First-principles data

Ba2HgSe2 in P4/nmm by r²SCAN+rVV10 => atomic volume 33.8 Å³/atom
alpha-quartz GeO2 in P3221 by r²SCAN, quasi-harmonic to first order => coefficient of linear thermal expansion parallel to c at 300 K from DFT with the r2SCAN functional 2.2 ×10⁻⁶ K⁻¹ [experimental value: GeO2 (rutile, P42/mnm): linear thermal expansion coefficient = 1.7 10⁻⁶/K (along c, 298 K)]
MgIr2Al in Fm-3m, neutral Mg vacancy by r2SCAN => total magnetic moment difference (cell with one vacancy minus perfect cell) 0.00 μB
Pt8Hg in P-3m1 by r2SCAN => bulk elastic modulus 244 GPa
Ba9Hg2Se9 in I4/mmm by r²SCAN+rVV10 => net spin moment 0.00 Bohr magnetons per atom
Zr3Te2 in I4/mmm by LDA => elastic shear modulus 44 GPa, Young's modulus of elasticity 106 GPa
Ag3Mg7Al2Te12 in I-42m by r2SCAN => ΔE_f -0.73 eV atom⁻¹
CrMn₅RhIr₅Pd in P4/mmm, tetragonal by r2SCAN => mass density 13.87 g/cc, E_hull (compound itself excluded from the hull) 17 meV/atom, atomisation energy per atom 5.39 eV atom⁻¹, density of states at the Fermi level 0.61 per eV per atom